rhombohedral Ga7Sb5As2 (No. 160); PET-MAD-S 1.6 (machine-learned potential); cell volume per atom: 27 Å³ per atom
monoclinic zirconium tungsten oxide ZrWO4 (No. 7); r2SCAN; volumetric mass density: 8.492 g/cc; average nearest-neighbor distance: 2.045 Å; unit-cell edge length a: 5.046 Å; b-axis lattice constant: 5.043 Å; c: 5.331 Å; β (conventional cell): 102.2 degrees
rhombohedral lanthanum rhodium selenide La2RhSe (No. 166); PBEsol; bulk modulus B: 73 GPa
Pt2PdCu3 (P4/mmm); r2SCAN; cell volume per atom: 13 Å³ per atom
orthorhombic BiAsS3 (No. 31); rVV10; cell volume per atom: 25 Å³ per atom
Ti2GaN (R-3m), at 5 GPa; PBEsol (remark: without LO-TO splitting); highest optical phonon frequency at Γ: 635 cm⁻¹
rhombohedral Sb2Te3 (R-3m), +1.6% uniaxial strain along [1-100]; HSE06+D3(BJ) (remark: doubtful: the gap is so narrow that the bands may be crossed or inverted); theoretical bandgap: 0.1 eV; vs observed: unstrained Sb2Te3 (rhombohedral, R-3m): band gap = 0.3 eV
CrMo2Co6Zn3 (Cmmm); SevenNet-l3i5 (machine-learned potential) (remark: without LO-TO splitting); highest optical phonon frequency at Γ: 266 cm⁻¹